Relaxed structures from a DFT study of an O vacancy near the interface of SiO2 on Si0.5Ge0.5(001) strained to Si

They can include metastable forms and reference structures, such as a clean host or a free molecule. Learned potentials proposed many of the starting structures, and made any amorphous part.

A reaction's end (Ge44H7O68Si89, net moment 1 μB), relaxed in r2SCAN:
208
Lattice="10.8886 0 0 0 10.8886 0 0.5626 0.159 30.5215" pbc="T T T"
O 2.869 8.179 0.164
O 8.393 2.695 0.281
Si 1.698 7.111 0.63
Si 1.317 1.24 0.724
Si 4.365 4.177 0.682
Si 9.14 9.123 0.747
Si 3.93 9.345 0.662
Si 7.281 1.592 0.803
Si 7.503 7.368 0.767
Si 9.475 3.792 0.877
Si 2.783 5.418 1.919
Si 8.321 5.514 2.001
Ge 5.624 8.241 1.954
Ge 0.132 8.257 1.985
Si 2.805 10.891 2.037
Ge 5.711 2.831 2.079
Si 8.275 10.838 2.122
Ge 0.113 2.626 2.21
Ge 4.21 6.781 3.329
Ge 4.22 1.401 3.38
Si 1.528 4.086 3.426
Ge 9.714 6.804 3.441
Si 7.027 4.183 3.487
Si 1.486 9.565 3.457
Si 6.883 9.563 3.492
Ge 9.617 1.262 3.579
Si 2.89 2.772 4.809
Ge 5.561 5.448 4.848
Si 2.876 8.184 4.759
Si 8.306 8.2 4.803
Si 8.319 2.771 4.863
Ge 0.164 5.401 4.867
Ge 5.534 10.902 4.88
Ge 0.141 10.813 4.954
Ge 1.551 1.387 6.237
Si 4.2 4.089 6.247
Ge 1.57 6.817 6.222
Ge 6.978 6.834 6.234
Si 4.157 9.515 6.229
Ge 6.964 1.397 6.253
Si 9.661 4.068 6.268
Si 9.61 9.484 6.286
Si 2.87 5.422 7.647
Si 8.298 5.409 7.624
Ge 0.148 8.165 7.647
Ge 5.577 8.216 7.641
Si 2.84 10.854 7.634
Si 8.288 10.865 7.649
Ge 0.159 2.743 7.672
Ge 5.585 2.77 7.661
Ge 4.184 1.354 9.018
Ge 9.65 6.761 9.034
Si 1.511 9.523 9.045
Ge 9.637 1.343 9.066
Si 1.55 4.078 9.056
Si 6.985 4.091 9.057
Ge 4.207 6.804 9.06
Si 6.951 9.547 9.057
Si 2.889 2.738 10.445
Si 2.852 8.2 10.445
Si 8.3 8.163 10.394
Ge 5.553 10.885 10.448
Si 8.305 2.748 10.463
Ge 5.603 5.408 10.466
Ge 11.031 5.373 10.451
Ge 11.026 10.834 10.473
Ge 1.563 1.345 11.846
Ge 1.539 6.768 11.835
Si 9.602 9.47 11.812
Si 4.169 9.558 11.845
Ge 6.919 1.397 11.866
Si 4.225 4.062 11.863
Si 9.663 4.052 11.875
Ge 7.008 6.798 11.858
Si 2.904 5.399 13.241
Ge 10.96 8.098 13.202
Ge 5.577 8.219 13.18
Si 8.228 10.8 13.159
Ge 11.069 2.713 13.252
Si 8.34 5.395 13.274
Si 2.864 10.87 13.308
Ge 5.565 2.78 13.363
Ge 9.614 1.235 14.498
Si 1.466 9.419 14.543
Si 1.591 4.057 14.637
Ge 4.255 6.833 14.61
Si 6.916 9.516 14.626
Si 7.024 4.128 14.734
Ge 9.646 6.749 14.745
Ge 4.175 1.373 14.8
Si 10.942 10.689 15.843
Si 8.382 2.642 15.962
Si 2.804 8.15 15.97
Si 8.258 8.213 16.033
Ge 11.133 5.359 16.084
Ge 5.794 5.682 16.091
Ge 5.617 10.844 16.13
Si 3.022 2.966 16.191
O 1.1 0.822 16.582
Si 10.109 3.565 17.236
Si 4.223 4.564 17.338
Si 9.442 9.707 17.331
Si 7.318 1.102 17.36
Si 1.832 6.553 17.391
Si 3.99 9.589 17.353
Si 0.825 1.955 17.707
O 2.315 2.615 17.687
Ge 6.916 7.171 17.7
O 3.069 5.602 17.902
O 8.42 10.884 17.875
H 3.085 10.558 18.03
O 4.989 3.894 18.613
H 9.756 3.949 18.614
O 6.761 1.902 18.665
O 1.117 7.168 18.719
O 10.003 8.918 18.657
Si 5.353 8.553 18.892
O 0.357 1.185 19.051
O 7.578 4.383 19.156
Si 6.344 3.332 19.28
O 9.586 6.374 19.409
Si 10.629 7.629 19.423
Si 8.006 5.944 19.454
O 6.003 9.835 19.714
O 4.736 7.579 20.069
Si 10.974 1.227 20.641
O 5.997 3.064 20.831
O 11.013 8.102 20.922
O 9.382 1.213 21.014
O 7.583 6.168 21.016
O 4.665 0.847 21.149
O 0.77 2.582 21.168
Si 5.661 10.467 21.174
O 0.711 10.741 21.252
O 3.357 3.074 21.412
Si 4.78 2.376 21.658
Si 4.55 7.788 21.677
O 7.043 10.973 21.823
O 1.643 4.983 21.922
Si 6.357 5.582 21.941
Si 10.908 9.408 21.874
Si 1.883 3.365 22.031
O 3.041 7.332 22.043
O 4.869 9.335 22.029
Si 8.61 0.274 22.103
O 9.326 9.71 22.085
O 5.618 6.916 22.535
Si 2.36 6.103 22.847
O 5.233 2.513 23.208
O 6.905 4.616 23.151
O 0.728 9.125 23.29
O 1.709 2.793 23.529
O 8.783 0.933 23.562
O 3.547 5.309 23.622
O 1.348 6.677 23.962
Si 6.192 3.485 24.091
H 2.082 3.255 24.287
H 7.541 7.164 24.4
Si 0.623 8.029 24.471
O 9.972 7.691 24.75
O 7.24 2.569 24.902
Si 8.133 1.223 25.004
O 5.308 4.265 25.199
Si 3.957 5.135 25.171
Si 8.571 7.301 25.428
O 7.249 10.823 25.472
O 2.729 4.279 25.807
O 1.307 8.584 25.813
O 4.148 6.579 25.853
O 9.347 1.5 26.032
O 8.732 5.865 26.181
O 5.573 8.822 26.235
H 2.768 10.602 26.27
O 8.15 8.502 26.458
Si 6.97 9.615 26.526
O 0.765 2.738 26.662
Si 4.621 7.696 26.927
Si 2.142 9.438 26.906
Si 2.03 3.632 27.113
Si 10.18 2.266 27.175
O 3.307 8.453 27.501
O 9.386 3.627 27.584
Si 8.975 5.199 27.631
O 3.112 2.695 27.856
O 5.261 4.24 27.967
O 6.905 10.277 27.998
O 1.612 4.85 28.076
O 5.455 6.902 28.079
O 1.137 9.959 28.07
O 5.36 1.532 28.293
O 10.394 1.192 28.377
O 10.162 6.058 28.351
O 7.601 5.33 28.464
Si 4.55 2.901 28.557
Si 6.016 5.503 28.672
Si 6.131 0.322 29.054
Si 0.61 5.556 29.12
Si 11.053 10.767 29.08
O 9.931 9.756 29.688
O 1.439 6.75 29.822
H 7.755 7.308 29.859
O 5.074 10.289 29.866
O 7.221 1.003 30.019
O 4.399 3.189 30.146
H 2.443 2.296 30.242
O 11.009 4.453 30.186
O 5.715 5.447 30.27
O 0.97 0.326 30.404

A reaction's end (Ge44H7O68Si89, net moment 1 μB), relaxed in r2SCAN:
208
Lattice="10.8886 0 0 0 10.8886 0 0.5626 0.159 30.5215" pbc="T T T"
O 2.842 8.124 0.091
O 8.347 2.632 0.227
Si 1.663 7.053 0.542
Si 4.391 4.109 0.591
Si 3.927 9.279 0.575
Si 1.304 1.214 0.682
Si 7.26 1.49 0.721
Si 9.12 9.075 0.741
Si 9.408 3.76 0.805
Si 7.487 7.316 0.753
Si 2.786 5.364 1.828
Ge 0.129 8.2 1.944
Ge 5.602 8.202 1.924
Ge 5.708 2.762 2.019
Si 8.294 5.464 1.993
Si 2.808 10.846 1.964
Ge 0.089 2.62 2.137
Si 8.26 10.793 2.105
Ge 4.206 1.357 3.339
Ge 4.187 6.734 3.284
Si 1.522 4.06 3.371
Ge 9.704 6.764 3.418
Si 1.487 9.526 3.405
Ge 9.611 1.249 3.534
Si 7.003 4.123 3.46
Si 6.862 9.525 3.474
Si 2.87 8.152 4.73
Si 2.878 2.741 4.772
Si 8.316 2.741 4.847
Ge 0.169 5.374 4.842
Ge 5.543 5.408 4.818
Si 8.298 8.169 4.786
Ge 0.141 10.79 4.906
Ge 5.523 10.877 4.864
Ge 1.543 1.36 6.217
Ge 6.96 1.372 6.245
Si 4.186 4.06 6.231
Ge 1.566 6.796 6.211
Ge 6.968 6.798 6.216
Si 4.15 9.486 6.215
Si 9.661 4.045 6.254
Si 9.61 9.467 6.262
Si 2.87 5.404 7.644
Si 8.301 5.39 7.621
Ge 0.15 8.156 7.641
Ge 5.578 8.194 7.635
Si 2.838 10.835 7.628
Si 8.292 10.848 7.644
Ge 0.161 2.725 7.667
Ge 5.585 2.757 7.658
Ge 4.183 1.341 9.02
Ge 9.652 6.752 9.036
Ge 9.637 1.332 9.074
Si 1.55 4.065 9.062
Si 6.987 4.08 9.069
Ge 4.208 6.79 9.069
Si 1.512 9.513 9.056
Si 6.953 9.531 9.059
Si 8.308 8.158 10.408
Si 2.896 2.733 10.458
Si 8.313 2.743 10.486
Ge 5.611 5.406 10.491
Ge 11.041 5.373 10.466
Si 2.863 8.198 10.464
Ge 11.03 10.832 10.494
Ge 5.559 10.88 10.459
Si 9.604 9.468 11.84
Ge 1.573 1.348 11.874
Ge 6.922 1.391 11.894
Si 4.231 4.056 11.89
Si 9.674 4.059 11.902
Ge 1.552 6.77 11.865
Ge 7.017 6.809 11.89
Si 4.181 9.562 11.877
Ge 10.976 8.111 13.237
Ge 5.603 8.246 13.231
Si 8.225 10.793 13.201
Ge 11.088 2.726 13.287
Si 2.929 5.408 13.28
Si 8.357 5.413 13.311
Si 2.882 10.883 13.349
Ge 5.574 2.782 13.406
Ge 9.618 1.24 14.517
Si 1.48 9.436 14.588
Si 1.616 4.073 14.684
Ge 4.294 6.845 14.659
Si 6.925 9.537 14.722
Si 7.037 4.147 14.771
Ge 9.66 6.776 14.793
Ge 4.19 1.38 14.869
Si 10.956 10.725 15.883
Si 8.394 2.652 15.984
Si 2.826 8.159 16.006
Ge 11.15 5.38 16.126
Si 8.292 8.237 16.126
Ge 5.856 5.72 16.167
Si 3.053 2.999 16.257
Ge 5.627 10.875 16.253
O 1.101 0.908 16.572
Si 10.091 3.605 17.276
Si 4.273 4.607 17.402
Si 1.854 6.572 17.434
Si 3.997 9.557 17.443
Si 9.468 9.764 17.405
Si 7.344 1.182 17.47
Si 0.826 2 17.739
O 2.318 2.656 17.743
Ge 7.002 7.183 17.855
O 3.101 5.635 17.953
O 8.442 10.94 17.956
H 3.07 10.507 18.122
H 9.638 4.009 18.62
O 5.081 4.003 18.683
O 10.033 8.969 18.728
O 6.887 2.059 18.774
O 1.144 7.207 18.757
Si 5.397 8.538 18.984
O 0.37 1.164 19.053
Si 6.388 3.446 19.45
Si 10.691 7.7 19.503
O 7.602 4.527 19.552
O 9.649 6.45 19.6
Si 8.066 6.076 19.808
O 5.958 9.89 19.761
O 4.963 7.517 20.213
Si 10.981 1.294 20.638
O 5.904 3.143 20.945
O 9.393 1.27 21.012
O 11.136 8.22 20.971
O 0.733 2.7 21.073
Si 5.681 10.486 21.246
O 4.661 0.845 21.295
O 0.753 10.868 21.34
O 7.818 6.385 21.41
O 3.3 3.033 21.532
O 7.082 0.128 21.819
Si 4.747 2.391 21.771
O 1.67 5.07 21.811
Si 4.724 7.737 21.811
Si 10.97 9.512 21.931
Si 1.811 3.446 22.009
Si 8.636 0.337 22.111
O 3.185 7.335 22.105
O 5.022 9.299 22.136
O 9.376 9.783 22.113
Si 2.389 6.121 22.812
O 5.697 6.861 22.767
Si 7.184 6.197 22.921
H 9.855 4.955 23.087
O 5.232 2.554 23.309
O 7.025 4.6 23.259
O 0.754 9.197 23.361
O 1.45 2.951 23.502
O 8.763 1.016 23.564
O 3.485 5.222 23.601
O 1.348 6.697 23.897
Si 6.219 3.515 24.166
H 1.903 3.319 24.269
O 9.859 7.604 24.435
Si 0.531 7.99 24.417
Si 8.42 7.063 24.927
Si 8.081 1.195 25.012
O 7.205 2.556 25.012
O 5.321 4.362 25.215
Si 3.894 5.099 25.15
O 7.157 10.778 25.356
O 2.712 4.184 25.793
O 3.983 6.567 25.797
O 8.669 5.755 25.896
O 7.802 8.265 25.88
O 1.032 8.435 25.878
O 9.299 1.372 26.06
H 2.589 10.424 26.108
O 5.338 8.845 26.208
Si 6.829 9.501 26.316
O 0.743 2.651 26.667
Si 4.458 7.657 26.896
Si 1.962 9.335 26.864
Si 2.03 3.526 27.106
Si 10.131 2.218 27.152
O 9.322 3.602 27.438
Si 8.944 5.188 27.395
O 3.125 8.366 27.49
O 3.144 2.586 27.805
O 6.939 10.108 27.836
O 5.307 4.125 27.897
O 5.328 6.824 27.998
O 1.034 9.97 28.028
O 1.629 4.732 28.095
O 10.189 6.014 28.07
O 5.409 1.409 28.212
O 7.584 5.41 28.243
O 10.322 1.207 28.413
Si 4.597 2.783 28.488
Si 6.002 5.449 28.551
Si 6.189 0.168 28.93
Si 0.549 5.524 28.998
Si 10.983 10.763 29.076
O 1.363 6.715 29.74
O 9.878 9.736 29.685
H 7.758 7.236 29.844
O 5.125 10.145 29.755
O 7.266 0.849 29.925
O 4.448 3.086 30.076
O 10.827 4.487 30.065
H 2.431 2.261 30.188
O 5.757 5.36 30.161
O 0.94 0.297 30.384

A reaction's end (Ge44H7O68Si89, net moment 1 μB), relaxed in r2SCAN:
208
Lattice="10.8886 0 0 0 10.8886 0 0.5626 0.159 30.5215" pbc="T T T"
O 2.878 8.179 0.173
O 8.408 2.697 0.281
Si 1.71 7.109 0.642
Si 1.331 1.232 0.734
Si 4.379 4.184 0.695
Si 9.151 9.125 0.742
Si 3.935 9.345 0.677
Si 7.291 1.602 0.809
Si 7.515 7.366 0.76
Si 9.5 3.784 0.879
Si 2.791 5.417 1.928
Si 8.338 5.513 1.994
Ge 5.635 8.236 1.954
Ge 0.14 8.259 1.987
Ge 5.724 2.838 2.09
Si 8.281 10.838 2.119
Si 2.812 10.887 2.053
Ge 0.119 2.61 2.221
Ge 4.218 6.782 3.333
Ge 4.229 1.404 3.384
Si 1.533 4.081 3.428
Ge 9.72 6.806 3.441
Si 7.042 4.189 3.49
Si 1.488 9.563 3.466
Si 6.888 9.562 3.49
Ge 9.616 1.256 3.587
Si 2.895 2.771 4.812
Ge 5.568 5.448 4.849
Si 2.879 8.181 4.763
Si 8.309 8.2 4.802
Si 8.323 2.77 4.868
Ge 0.166 5.399 4.865
Ge 5.538 10.9 4.88
Ge 0.141 10.809 4.96
Ge 1.552 1.386 6.237
Si 4.204 4.089 6.246
Ge 1.571 6.814 6.223
Ge 6.98 6.836 6.233
Si 4.159 9.516 6.229
Ge 6.965 1.396 6.255
Si 9.664 4.069 6.269
Si 9.609 9.48 6.288
Si 2.87 5.419 7.646
Si 8.297 5.41 7.622
Ge 0.147 8.16 7.647
Ge 5.577 8.216 7.639
Si 2.839 10.853 7.632
Si 8.286 10.863 7.649
Ge 0.16 2.742 7.671
Ge 5.583 2.768 7.661
Ge 4.179 1.354 9.017
Ge 9.646 6.76 9.033
Si 1.508 9.522 9.041
Ge 9.635 1.343 9.062
Si 1.548 4.076 9.055
Si 6.982 4.091 9.053
Ge 4.205 6.804 9.056
Si 6.947 9.546 9.057
Si 2.882 2.735 10.445
Ge 11.025 5.37 10.445
Si 2.849 8.2 10.438
Si 8.295 8.162 10.393
Ge 5.547 10.885 10.444
Si 8.3 2.748 10.457
Ge 5.598 5.406 10.462
Ge 11.021 10.832 10.468
Ge 1.553 1.343 11.846
Ge 1.532 6.767 11.822
Si 9.596 9.472 11.81
Si 4.16 9.56 11.839
Ge 6.914 1.397 11.858
Si 9.656 4.049 11.869
Si 4.22 4.059 11.858
Ge 7 6.797 11.855
Si 2.892 5.397 13.227
Ge 10.956 8.095 13.191
Ge 5.569 8.222 13.171
Si 8.221 10.805 13.155
Ge 11.051 2.706 13.25
Si 8.331 5.391 13.268
Si 2.854 10.867 13.305
Ge 5.559 2.775 13.357
Ge 9.594 1.237 14.51
Si 1.451 9.419 14.538
Si 1.577 4.054 14.621
Ge 4.236 6.837 14.589
Si 6.905 9.524 14.616
Si 7.015 4.122 14.728
Ge 9.639 6.748 14.73
Ge 4.167 1.368 14.794
Si 10.929 10.687 15.845
Si 8.36 2.641 15.983
Si 2.791 8.149 15.96
Si 8.256 8.222 16.009
Ge 11.121 5.355 16.069
Ge 5.775 5.684 16.057
Ge 5.605 10.841 16.133
Si 3.01 2.966 16.17
O 1.099 0.811 16.579
Si 10.106 3.561 17.231
Si 4.208 4.568 17.307
Si 9.427 9.706 17.332
Si 7.293 1.098 17.385
Si 1.817 6.549 17.371
Si 3.98 9.575 17.353
Ge 6.904 7.168 17.647
Si 0.824 1.953 17.696
O 2.312 2.614 17.671
O 3.057 5.602 17.881
O 8.404 10.88 17.883
H 3.077 10.539 18.039
O 4.975 3.888 18.57
H 9.786 3.948 18.616
O 6.722 1.875 18.701
O 1.099 7.159 18.7
O 9.98 8.906 18.655
Si 5.355 8.528 18.878
O 0.357 1.193 19.046
O 7.573 4.348 19.077
Si 6.316 3.334 19.271
Si 7.98 5.912 19.366
O 9.562 6.351 19.371
Si 10.606 7.606 19.402
O 5.997 9.811 19.706
O 4.765 7.522 20.041
Si 10.968 1.199 20.633
O 5.929 3.159 20.821
O 7.473 6.13 20.882
O 10.989 8.058 20.91
O 9.377 1.171 21.003
O 4.707 0.831 21.178
O 0.749 2.543 21.201
Si 5.671 10.426 21.178
O 0.707 10.7 21.213
O 3.333 3.018 21.444
Si 4.585 7.697 21.65
Si 4.788 2.377 21.663
O 7.056 10.917 21.832
O 1.631 4.948 21.93
Si 10.911 9.373 21.853
O 3.067 7.273 22.021
O 4.917 9.249 22.013
Si 8.618 0.238 22.106
Si 1.865 3.329 22.058
O 9.334 9.675 22.094
Si 7.05 6.055 22.436
O 5.593 6.762 22.503
Si 2.359 6.07 22.844
O 6.998 4.567 23.093
O 5.264 2.527 23.206
H 8.042 6.83 23.189
O 0.748 9.105 23.263
O 8.796 0.911 23.558
O 1.68 2.779 23.564
O 3.529 5.275 23.633
O 1.343 6.668 23.945
Si 6.245 3.498 24.059
H 2.105 3.223 24.305
Si 0.666 8.039 24.47
O 10.022 7.742 24.838
O 7.263 2.562 24.89
Si 8.158 1.219 25.002
O 5.388 4.328 25.154
Si 3.996 5.136 25.164
Si 8.616 7.347 25.52
O 7.287 10.819 25.493
O 2.81 4.247 25.835
O 4.167 6.588 25.839
O 1.416 8.613 25.766
O 9.378 1.509 26.018
O 8.799 5.874 26.212
O 5.634 8.805 26.23
H 2.819 10.646 26.316
O 0.788 2.748 26.647
O 8.222 8.543 26.579
Si 7.005 9.626 26.561
Si 4.659 7.695 26.917
Si 2.196 9.456 26.906
Si 2.047 3.638 27.12
Si 10.211 2.263 27.167
O 3.361 8.471 27.5
O 9.415 3.616 27.601
Si 8.992 5.184 27.661
O 3.087 2.694 27.912
O 5.241 4.239 27.968
O 1.603 4.875 28.046
O 6.895 10.294 28.022
O 5.478 6.894 28.073
O 1.153 9.931 28.056
O 5.348 1.537 28.298
O 10.431 1.181 28.359
O 10.151 6.049 28.419
O 7.599 5.295 28.46
Si 4.54 2.903 28.577
Si 6.018 5.491 28.671
Si 6.12 0.339 29.073
Si 0.626 5.548 29.137
Si 11.083 10.756 29.068
O 9.954 9.759 29.686
O 1.46 6.742 29.832
H 7.759 7.305 29.854
O 5.067 10.306 29.888
O 7.213 1.027 30.028
O 4.417 3.188 30.167
O 11.063 4.424 30.2
H 2.464 2.311 30.279
O 5.721 5.449 30.27
O 1.013 0.318 30.384

A reaction's end (Ge44H7O68Si89, net moment 1 μB), relaxed in HSE06:
208
Lattice="10.8886 0 0 0 10.8886 0 0.5626 0.159 30.5215" pbc="T T T"
O 2.847 8.121 0.11
O 8.344 2.636 0.248
Si 4.395 4.123 0.597
Si 1.669 7.051 0.554
Si 3.929 9.276 0.591
Si 1.31 1.2 0.689
Si 7.258 1.493 0.731
Si 9.405 3.761 0.822
Si 7.498 7.317 0.775
Si 9.128 9.08 0.751
Si 2.795 5.373 1.842
Ge 5.608 8.201 1.936
Ge 5.703 2.763 2.025
Si 8.294 5.463 2.013
Ge 0.131 8.198 1.954
Si 2.802 10.833 1.98
Ge 0.098 2.618 2.139
Si 8.26 10.795 2.111
Ge 4.201 1.356 3.344
Ge 4.191 6.738 3.297
Si 1.53 4.061 3.374
Ge 9.706 6.765 3.429
Si 1.487 9.52 3.42
Ge 9.613 1.251 3.537
Si 6.999 4.122 3.469
Si 6.866 9.527 3.48
Si 2.872 8.152 4.741
Si 2.879 2.743 4.777
Si 8.317 2.743 4.849
Ge 0.174 5.372 4.846
Ge 5.543 5.408 4.827
Si 8.3 8.172 4.79
Ge 0.14 10.79 4.912
Ge 5.522 10.878 4.866
Ge 1.544 1.361 6.22
Ge 6.962 1.372 6.246
Si 4.184 4.061 6.235
Ge 1.569 6.794 6.217
Ge 6.97 6.8 6.22
Si 4.15 9.489 6.22
Si 9.661 4.046 6.254
Si 9.607 9.468 6.266
Si 2.871 5.403 7.648
Si 8.303 5.389 7.62
Ge 0.15 8.156 7.64
Ge 5.578 8.196 7.636
Si 2.839 10.835 7.628
Si 8.292 10.848 7.646
Ge 0.16 2.726 7.667
Ge 5.587 2.759 7.657
Ge 4.184 1.343 9.019
Ge 9.652 6.753 9.035
Ge 9.636 1.334 9.074
Si 1.551 4.065 9.062
Si 6.99 4.081 9.066
Ge 4.207 6.792 9.07
Si 1.513 9.514 9.053
Si 6.954 9.533 9.059
Si 8.308 8.16 10.403
Si 2.896 2.734 10.454
Si 8.312 2.745 10.484
Ge 5.614 5.407 10.486
Ge 11.043 5.376 10.463
Si 2.861 8.201 10.462
Ge 11.031 10.831 10.489
Ge 5.561 10.882 10.457
Si 9.603 9.468 11.832
Ge 1.575 1.347 11.867
Ge 6.922 1.393 11.894
Si 4.231 4.058 11.882
Si 9.672 4.062 11.895
Ge 1.552 6.772 11.864
Ge 7.017 6.811 11.885
Si 4.177 9.566 11.87
Ge 10.974 8.115 13.233
Ge 5.599 8.248 13.22
Si 8.227 10.789 13.193
Ge 11.088 2.728 13.274
Si 2.933 5.409 13.272
Si 8.356 5.414 13.302
Si 2.881 10.883 13.343
Ge 5.57 2.785 13.4
Ge 9.623 1.241 14.504
Si 1.482 9.44 14.583
Si 1.617 4.073 14.668
Ge 4.293 6.847 14.652
Si 6.922 9.537 14.71
Si 7.034 4.151 14.759
Ge 9.653 6.778 14.784
Ge 4.186 1.381 14.863
Si 10.953 10.726 15.874
Si 8.393 2.654 15.96
Si 2.826 8.16 15.999
Ge 11.152 5.381 16.102
Si 8.277 8.233 16.116
Si 3.043 3 16.246
Ge 5.857 5.724 16.158
Ge 5.628 10.874 16.239
O 1.09 0.895 16.588
Si 10.087 3.608 17.248
Si 7.346 1.186 17.447
Si 4.267 4.607 17.386
Si 1.851 6.57 17.419
Si 4 9.559 17.432
Si 9.457 9.762 17.381
Si 0.817 2.007 17.733
O 2.306 2.662 17.725
O 3.097 5.635 17.934
Ge 6.995 7.182 17.855
O 8.441 10.944 17.928
H 3.075 10.51 18.108
H 9.624 4.027 18.583
O 6.89 2.073 18.742
O 5.084 4.006 18.661
O 1.129 7.2 18.734
O 10.026 8.96 18.694
Si 5.39 8.542 18.981
O 0.36 1.202 19.061
Si 6.387 3.449 19.43
O 7.599 4.53 19.544
Si 10.685 7.704 19.482
O 9.641 6.459 19.599
Si 8.064 6.074 19.812
O 5.948 9.892 19.756
O 4.952 7.527 20.208
Si 10.978 1.31 20.646
O 5.901 3.137 20.919
O 11.138 8.24 20.939
O 9.395 1.282 21.027
O 0.733 2.706 21.097
Si 5.678 10.487 21.24
O 4.663 0.846 21.29
O 0.752 10.878 21.329
O 7.824 6.371 21.414
O 3.305 3.035 21.52
O 7.084 0.119 21.806
Si 4.749 2.392 21.755
O 1.677 5.065 21.833
Si 4.723 7.745 21.805
Si 10.97 9.52 21.91
Si 1.824 3.444 22.02
Si 8.635 0.334 22.108
O 3.191 7.33 22.106
O 5.015 9.306 22.13
O 9.378 9.785 22.092
Si 2.393 6.125 22.822
O 5.709 6.882 22.757
Si 7.184 6.205 22.923
H 9.889 4.58 23.23
O 5.237 2.558 23.288
O 7.008 4.617 23.275
O 0.747 9.198 23.338
O 1.49 2.932 23.511
O 8.753 0.992 23.568
O 3.484 5.233 23.618
O 1.35 6.713 23.895
Si 6.209 3.514 24.161
H 1.925 3.313 24.278
O 9.862 7.611 24.434
Si 0.53 8.004 24.406
Si 8.425 7.076 24.933
Si 8.076 1.195 25.011
O 7.2 2.553 24.993
O 5.3 4.33 25.22
Si 3.89 5.094 25.163
O 7.153 10.788 25.378
O 2.697 4.197 25.805
O 4.004 6.557 25.81
O 8.677 5.777 25.908
O 7.803 8.281 25.875
O 1.036 8.466 25.858
O 9.297 1.392 26.05
H 2.6 10.442 26.123
O 5.344 8.839 26.222
Si 6.827 9.507 26.329
O 0.745 2.649 26.678
Si 4.461 7.654 26.905
Si 1.963 9.344 26.86
Si 10.129 2.223 27.149
Si 2.025 3.529 27.116
O 9.328 3.611 27.434
Si 8.949 5.197 27.4
O 3.121 8.363 27.477
O 3.149 2.601 27.809
O 6.924 10.114 27.849
O 5.323 4.125 27.909
O 5.324 6.823 28.011
O 1.029 9.966 28.024
O 1.617 4.722 28.111
O 10.193 6.016 28.083
O 5.4 1.415 28.24
O 7.588 5.42 28.244
O 10.313 1.197 28.398
Si 4.597 2.795 28.499
Si 6.009 5.452 28.56
Si 6.183 0.173 28.947
Si 0.547 5.522 29.014
Si 10.982 10.762 29.071
O 9.887 9.737 29.697
O 1.373 6.701 29.758
O 5.127 10.152 29.78
O 7.262 0.854 29.938
H 7.776 7.225 29.867
O 4.434 3.114 30.08
O 10.814 4.5 30.084
H 2.477 2.237 30.213
O 5.769 5.363 30.168
O 0.942 0.309 30.369
